Simulation summary

When interfacial Pd in the Cu(111)/Al2O3(0001) coincidence interface (alpha polymorph of Al2O3, Al-terminated) (most favorable segregation site, 1 solute per 0.72 nm², supercell with 13:4 surface cells, rotation angle 13.9°, in-plane strains in Al2O3 of -4.2% and -4.2%) is calculated with DFT-r2SCAN (remark: an idealized interface, with no sites tried inside the Al2O3), the nearest Al neighbor distance of the Pd solute is 2.54 angstrom, the nearest Cu neighbor distance of the Pd solute is 2.55 angstrom, the nearest O neighbor distance of the Pd solute is 3.42 angstrom, the Bader partial charge of the Pd impurity atom is -0.76 e and the Voronoi cell volume of the Pd solute is 13.4 Å3.